Calculated properties

## MgCoO2 (space group #156)
vdW-DF-cx results
remark: not the ground state
theoretical energy gap: 0.00 eV